Computed values

Q: What does DFT (r2SCAN) give for GaInB₂N₄ (space group P1, no. 1) (remark: doubtful: the result may have an error that comes from the set-up or the analysis)?
A: The mean first-shell distance ⟨R⟩ for the N site is 1.770 angstrom.

Q: What does hybrid DFT (HSE06) give for Cd₂MgCaBa₂N₂As₂ (space group Cm, no. 8)?
A: The mean first-shell distance ⟨R⟩ for the N site is 2.321 angstrom.